First-principles data

* Au5AlSn4 in P-1: r2SCAN meta-GGA first-neighbor distance r(Au–Al) 2.54 angstrom, first-neighbor distance r(Au–Sn) 2.77 angstrom
* Tl$_2$PdSe$_2$ in #55: r2SCAN+rVV10 first-neighbor distance r(Pd–Se) 2.49 angstrom, first-neighbor distance r(Tl–Pd) 2.91 angstrom
* Y$_3$MgIr$_3$Zn$_2$ in #38: r2SCAN meta-GGA first-neighbor distance r(Ir–Zn) 2.62 angstrom, first-neighbor distance r(Mg–Ir) 2.66 angstrom, first-neighbor distance r(Y–Ir) 2.79 angstrom
* Pd3Ag3Au2 in Immm: r2SCAN meta-GGA first-neighbor distance r(Pd–Ag) 2.80 angstrom, first-neighbor distance r(Pd–Au) 2.83 angstrom